DFT results

Formula	System	Functional	Remark	Result
clean Mo(110) surface	reaction Mo(CO)6 → Mo(CO)5* + CO* at a full inhibitor layer of butylphosphonic acid (bound by BuPO3H2 → PC4H10O3* + ½ H2; 5.9 per nm²), 1.54 nm² cell	rev-vdW-DF2//r2SCAN+rVV10	not checked against measurements; a surface atom is drawn up, over an unknown barrier; from a constrained structure, not a true saddle; the inhibitors move aside, over an unknown barrier	apparent activation energy relative to the separated reactants 7.46 eV; ΔE‡ shift of the TS level by the inhibitor (inhibited − uninhibited, best site on each) 12.08 eV
OH-terminated amorphous Al2O3 (7.2 OH nm⁻²)	reaction Mo(CO)6 → Mo(CO)5* + CO at a full inhibitor layer of HCOOH (bound by HCOOH + OH* → CHO2* + H2O; 4.5 per nm²), 1.11 nm² cell	r2SCAN+rVV10	not checked against measurements; from a constrained structure, not a true saddle; one patch of a glass that a learned potential made; the slab has a lower form	apparent activation energy relative to the separated reactants 1.79 eV; activation energy E_a referenced to the adsorbed state 2.38 eV
clean Cu(111) surface	reaction Ru(EtCp)(NC4H4) → Ru(EtCp)* + NC4H4* (Ru(EtCp)(NC4H4) = (ethylcyclopentadienyl)(pyrrolyl)ruthenium), 0.88 nm² cell	rev-vdW-DF2//r2SCAN+rVV10	r2SCAN+rVV10 missed its lab check on barriers	apparent activation energy relative to the separated reactants 0.06 eV
OH-terminated amorphous SiO2 (4.1 OH nm⁻²)	reaction [C2H3O2]* + Mo(PhEt)2 → [C2H3O2]Mo(PhEt)* + PhEt (Mo(PhEt)2 = bis(ethylbenzene)molybdenum) at a full inhibitor layer of acetic acid (bound by AcOH + OH* → C2H3O2* + H2O; 3.4 per nm²), less one molecule per cell,, 1.45 nm² cell	optB88-vdW//r2SCAN+rVV10	not checked against measurements; from a constrained structure, not a true saddle; one patch of a glass that a learned potential made; the constraint may raise the top; the products lie above the transition state; the slab has a lower form	apparent activation energy relative to the separated reactants 0.52 eV
bare Ru(0001)	reaction HfCl4 → HfCl3* + Cl* at a full inhibitor layer of isopropanol (bound by iPrOH → C3H7O* + ½ H2; 3.8 per nm²), 1.57 nm² cell	r2SCAN+rVV10	not checked against measurements; the inhibitors move aside, over an unknown barrier; the top may be a constrained point on the way into the layer	apparent activation energy relative to the separated reactants -0.21 eV; ΔE‡ shift of the TS level by the inhibitor (inhibited − uninhibited, best site on each) 2.60 eV
Y2Si2O7 in non-crystalline form	reaction Y-O + H2O → Y-OH + H-O of one molecule with one Y-O bond, mean over 3 typical bonds	rev-vdW-DF2 on r2SCAN+rVV10 geometries	barely checked against measurements; a learned potential made the glass; probably about 0.2 eV too low, to judge by coupled cluster on molecules; the search is unsure in glasses with a metal; many such bonds gave no path; at some sites the attacked bond doesn't fully break; at some sites the H passes by way of another atom	relative TS energy ΔE_TS (w.r.t. the gas-phase reactant and guest-free glass) 0.85 eV
clean W(110) surface	reaction HfCp(NMe2)3 → Hf(C5H5)(NMe2)2* + NMe2* (HfCp(NMe2)3 = (cyclopentadienyl)tris(dimethylamido)hafnium) at a full inhibitor layer of benzenethiol (bound by PhSH → C6H5* + S* + ½ H2; 2.0 per nm²), 1.48 nm² cell	rev-vdW-DF2//r2SCAN+rVV10	not checked against measurements; the inhibitors move aside, over an unknown barrier	apparent activation energy relative to the separated reactants 1.58 eV; activation energy E_a referenced to the adsorbed state 2.47 eV; ΔE‡ shift of the TS level by the inhibitor (inhibited − uninhibited, best site on each) 3.96 eV; ΔE_rxn (separated reactants → adsorbed products) 0.79 eV
hydroxylated m-HfO2(-111) (2.3 terminal OH/nm², 2.3 bridging OH/nm²)	reaction aniline → NHPh* + H* (by N-H scission), 1.31 nm² cell	optB88-vdW//r2SCAN+rVV10	r2SCAN+rVV10 missed its lab check on barriers; the reference surface relaxed to a lower form; the surface rearranged as it relaxed	apparent activation energy relative to the separated reactants -0.71 eV
OH-terminated amorphous TiO2 (4.1 OH nm⁻²)	reaction O-H* + Hf(NMe2)4 → O-Hf(NMe2)3* + HNMe2 (Hf(NMe2)4 = tetrakis(dimethylamido)hafnium) at a full inhibitor layer of butylphosphonic acid (bound by BuPO3H2 + OH* → PC4H10O3* + H2O; 3.4 per nm²), less one molecule per cell,, 1.46 nm² cell	optB88-vdW//r2SCAN+rVV10	not checked against measurements; an unconfirmed saddle; one patch of a glass that a learned potential made; the reference layer relaxed to a lower form	apparent activation energy relative to the separated reactants -0.04 eV; activation energy E_a referenced to the adsorbed state 0.98 eV; ΔE‡ shift of the TS level by the inhibitor (inhibited − uninhibited, best site on each) 2.13 eV
m-ZrO2(-111) hydroxylated with 4.5 bridging OH nm⁻²	reaction HfCp2Me2 → Hf(C5H5)2Me* + Me* (HfCp2Me2 = bis(cyclopentadienyl)dimethylhafnium), 1.33 nm² cell	HSE06-D3(BJ)//r2SCAN+rVV10	r2SCAN+rVV10 missed its lab check on barriers; a lower path may exist	apparent activation energy relative to the separated reactants -0.80 eV
a-SiCN:H with 21 at.% H (modeled as Si46N32C26H28)	reaction Si-H + H2O → Si-OH + H2 of one molecule with one Si-H bond, at one 1.49 Å bond picked as typical, with the attacked Si bonded to 1 H, 1 N and 2 C, and the leaving H to 1 Si	r2SCAN on r2SCAN+rVV10 geometries	barely checked against measurements; the glass is a bond-switching model; this glass's gap and easiest reactions may be those of defects; probably about 0.2 eV too low, to judge by coupled cluster on molecules	relative TS energy ΔE_TS (w.r.t. the gas-phase reactant and guest-free glass) 1.60 eV
amorphous MgSiO3	reaction Mg-O + H2O → Mg-OH + H-O of one molecule with one Mg-O bond, lowest found in a search over such bonds	r2SCAN on r2SCAN+rVV10 geometries	barely checked against measurements; a learned potential made the glass; probably about 0.2 eV too low, to judge by coupled cluster on molecules; the search is unsure in glasses with a metal; the molecule may have easier ways to react; the attacked bond doesn't fully break	relative TS energy ΔE_TS (w.r.t. the gas-phase reactant and guest-free glass) -0.63 eV
TiN(100) (clean surface)	reaction Ru(C6H6)(chd) → Ru(chd)* + C6H6* (Ru(C6H6)(chd) = (benzene)(1,3-cyclohexadiene)ruthenium) at a full inhibitor layer of acetylacetone (enol) (bound by Hacac → C5H7O2* + ½ H2; 3.4 per nm²), 1.78 nm² cell	r2SCAN+rVV10	not checked against measurements; a structure isn't fully relaxed; a surface atom is drawn up, over an unknown barrier; from a constrained structure, not a true saddle; its electronic state is in doubt	apparent activation energy relative to the separated reactants 5.27 eV; activation energy E_a referenced to the adsorbed state 5.89 eV; ΔE‡ shift of the TS level by the inhibitor (inhibited − uninhibited, best site on each) 6.23 eV
a-Si3N4 slab terminated by NH2 (4.3 nm⁻²) and NH (4.3 nm⁻²)	reaction [C2H3O2]* + Hf(NO3)4 → NO3* + [C2H3O2]Hf(NO3)3 at a full inhibitor layer of acetic acid (bound by AcOH + NH2* → C2H3O2* + NH3; 4.3 per nm²), 1.16 nm² cell	optB88-vdW//r2SCAN+rVV10	not checked against measurements; from a constrained structure, not a true saddle; its edge-sharing tetrahedra may be unusually reactive; one patch of a glass that a learned potential made; the slab has a lower form	apparent activation energy relative to the separated reactants 1.25 eV; activation energy E_a referenced to the adsorbed state 2.66 eV
amorphous MoO3 slab with a surface OH density of 4.1 per nm², modeling the native oxide on molybdenum	reaction O-H* + HfCl4 → O-HfCl3* + HCl at a full inhibitor layer of 3-hexyne (bound by hexyne + H* → C6H11*; 2.7 per nm²), less one molecule per cell,, 1.46 nm² cell	HSE06-D3(BJ)//r2SCAN+rVV10	not checked against measurements; a surface atom is drawn up, over an unknown barrier; from a constrained structure, not a true saddle; one patch of a glass that a learned potential made; the products lie above the transition state	apparent activation energy relative to the separated reactants -0.69 eV; ΔE‡ shift of the TS level by the inhibitor (inhibited − uninhibited, best site on each) -0.18 eV
adsorbate-free Si(001)-(2×1) strained biaxially by +3.0% in the surface plane	reaction SiH2Cl2(g) → SiH2Cl* + Cl* (dissociative adsorption; the two halves go to facing atoms of two dimer rows) at whichever two nearby dimer atoms give the lowest path (bare Si and bare Si), 2.51 nm² cell	RPBE//r2SCAN+rVV10	r2SCAN+rVV10 missed its lab check on barriers; a bare dimer is flat rather than buckled in some state; a barrierless path may exist; on this stretched face a flat dimer may be lower	TS energy vs. separated reactants 0.47 eV; backward barrier from an intermediate 1.82 eV
Si36O75H6 model of amorphous SiO2 with a 1:6 OH-to-Si ratio	reaction Si-O + NH3 → Si-NH2 + H-O of one molecule with one Si-O bond, at one 1.63 Å bond picked for a low transition state, with the attacked Si bonded to 4 O, and the leaving O to 2 Si at an angle of 138° to the bond	r2SCAN+rVV10	barely checked against measurements; the glass is a bond-switching model; probably about 0.2 eV too low, to judge by coupled cluster on molecules	relative TS energy ΔE_TS (w.r.t. the gas-phase reactant and guest-free glass) 0.24 eV; reaction barrier measured from the molecule's most stable state beside the bond 0.78 eV
AlN in non-crystalline form	reaction Al-N + H2 → Al-H + H-N of one molecule with one Al-N bond, lowest found in a search over such bonds	r2SCAN on r2SCAN+rVV10 geometries	barely checked against measurements; a learned potential made the glass; probably about 0.2 eV too low, to judge by coupled cluster on molecules; the search is unsure in glasses with a metal; the molecule may have easier ways to react	relative TS energy ΔE_TS (w.r.t. the gas-phase reactant and guest-free glass) 0.85 eV
organosilicate glass (SiCOH) with one methyl group to each Si (modelled as Si22C22O33H66)	reaction Si-O + H2 → Si-H + H-O of one molecule with one Si-O bond, at one 1.63 Å bond picked as typical, with the attacked Si bonded to 3 O and 1 C, and the leaving O to 2 Si at an angle of 133° to the bond	r2SCAN+rVV10	barely checked against measurements; the glass is a bond-switching model; probably about 0.2 eV too low, to judge by coupled cluster on molecules	relative TS energy ΔE_TS (w.r.t. the gas-phase reactant and guest-free glass) 2.65 eV; reaction barrier measured from the molecule's most stable state beside the bond 2.51 eV
organosilicate glass (SiCOH) with two methyl groups to three Si (modelled as Si27C18O45H54)	reaction Si-CH3 + H2 → Si-H + CH4 of one molecule with one Si-CH3 bond, at one 1.83 Å bond picked as typical, with the attacked Si bonded to 3 O and 1 C, and the leaving C to 3 H and 1 Si at angles of 109°, 111° and 112° to the bond	r2SCAN on r2SCAN+rVV10 geometries	barely checked against measurements; the glass is a bond-switching model; other bonds change too; probably about 0.2 eV too low, to judge by coupled cluster on molecules	relative TS energy ΔE_TS (w.r.t. the gas-phase reactant and guest-free glass) 3.06 eV; reaction barrier measured from the molecule's most stable state beside the bond 3.04 eV
fluorinated silicate glass (SiOF) containing 7 at.% F (Si36F8O68 cell)	reaction Si-F + NH3 → Si-NH2 + HF of one molecule with one Si-F bond, at one 1.58 Å bond picked for a low transition state, with the attacked Si bonded to F at 1.58, O at 1.60, O at 1.61 and O at 1.62 Å, and the leaving F to Si at 1.58 Å, the 1st of 2 such	PBE0-D3(BJ) on r2SCAN+rVV10 geometries	barely checked against measurements; the glass is a bond-switching model; other bonds change too; probably about 0.2 eV too low, to judge by coupled cluster on molecules; the highest of 2 saddles	relative TS energy ΔE_TS (w.r.t. the gas-phase reactant and guest-free glass) 0.54 eV; reaction barrier measured from the molecule's most stable state beside the bond 0.72 eV
clean TiSi2(001) with the C54 structure	reaction [C6H6N]* + MoO2Cl2 → Cl* + [C6H6N]MoO2Cl* at a full inhibitor layer of aniline (bound by aniline → C6H6N* + H*; 4.5 per nm²), 1.57 nm² cell	r2SCAN+rVV10	not checked against measurements; from a constrained structure, not a true saddle; the slab has a lower form; the top may be a constrained point on the way into the layer	apparent activation energy relative to the separated reactants 0.67 eV
amorphous SiOₓ with x = 1.5 (modelled as Si44O66)	reaction Si-O + HF → Si-F + H-O of one molecule with one Si-O bond, at one 1.63 Å bond picked as typical, with the attacked Si bonded to 3 O and 1 Si, and the leaving O to 2 Si at an angle of 146° to the bond	r2SCAN on r2SCAN+rVV10 geometries	barely checked against measurements; the glass is a bond-switching model; probably about 0.2 eV too low, to judge by coupled cluster on molecules	relative TS energy ΔE_TS (w.r.t. the gas-phase reactant and guest-free glass) 1.20 eV; reaction barrier measured from the molecule's most stable state beside the bond 1.49 eV
Cu2O(100) with 5.6 bridging OH per nm² (a model of copper's native oxide)	reaction [C2H5O]* + HfCl4 → Cl* + [C2H5O]HfCl3 at a full inhibitor layer of ethanol (bound by EtOH + OH* → C2H5O* + H2O; 5.6 per nm²), less one molecule per cell,, 1.43 nm² cell	HSE06-D3(BJ)//r2SCAN+rVV10	not checked against measurements; from a constrained structure, not a true saddle	apparent activation energy relative to the separated reactants -0.13 eV; activation energy E_a referenced to the adsorbed state 0.97 eV
disordered RuO2 layer on Ru(0001), with 3.8 OH per nm² (a model of ruthenium's native oxide)	reaction O-H* + WF6 → O-WF5* + HF, 1.57 nm² cell	RPBE//r2SCAN+rVV10	r2SCAN+rVV10 missed its lab check on barriers; a lower path may exist; its electronic state is in doubt; one patch of a glass that a learned potential made	apparent activation energy relative to the separated reactants 0.98 eV